DFT results

GeSi2 (P-3m1), +3.6% equibiaxial strain in (0001) / r2SCAN / calculated band-gap energy 0.5 eV
Sn4Cu3Au (C2/m), -1.5% equibiaxial strain in (001) / PBEsol / lattice parameter a 12.31 Å / length of lattice vector b 4.131 Å / c 7.258 Å / mass per unit volume 9.418 g cm⁻³ / average nearest-neighbour interatomic distance 2.570 Å / shortest Sn–X distance (X in the first shell) 2.626 Å
AlGaInN3 (Cm) / LDA / volume 12 Å³/atom
GaGe3 (Fm-3m) / PET-OMat-S (machine-learned potential) / E_f 0.3 eV atom⁻¹